Calculated properties

compound & case & theory & remark & binding energy (positive if bound) relative to interstitial F 4.9 Å into the GaN (Fermi level at the CBM of GaN) [eV] \\
\hline
nitrogen dangling bond with three Ga neighbours plus an added F atom, near the interface of SiO2 grown on the polar faces of GaN & depth 1.1 Å in the GaN, N-polar (000-1) face against SiO2, interface 2 & r²SCAN & one site in one model; the site was built around H, so may be tight; a lower structure may be missing; the passivant doesn't stay bonded at the defect; the defect moves or rebonds away from this site; not checked against measurements & 0.24 \\